First-principles data

Calculations on the (110) surface of Ag7Cu (P4/mmm) (8.1 Å film) with r2SCAN (remark: doubtful) yield a N(E) within ~0.2 eV of E_F of 0.324 states/eV per atom.
With LDA, we obtain for a neutral V_Y center (next to 3 Sc and 9 Y) in Y₃Sc₂ (R3̄m, #166) (calculated in a cell of 35 atoms) a N(E) within ~0.4 eV of E_F of 1.752 states/eV per atom.
Calculations on a neutral Te-on-Sn antisite (site 1 of 2) in PbSn3Te4 (Cmmm) (32-atom cell, from the pure elements) with r2SCAN+SOC (remark: doubtful: it includes the strain energy of another functional's geometry) yield a defect formation enthalpy ΔH_f of 1.53 eV.
Calculations on a neutral N interstitial in IrCu2Al3 (P4/mmm) (24-atom cell) with r2SCAN yield a N(E) within ~0.4 eV of E_F of 0.259 states/eV per atom.